First-principles data

cyclo[C(CH)CHCHCHCH]* → cyclo[C(C)CHCHCHCH]* + H* on Rh(211)
functional: non-spin-polarized r2SCAN+rVV10//rev-vdW-DF2
remark: the same calculation in rev-vdW-DF2 missed its lab check; these minima needn't be the lowest
forward barrier height from the neighbouring reactant-side minimum to the transition state: 0.207 eV
reverse barrier from the local minimum just after the transition state: 0.576 eV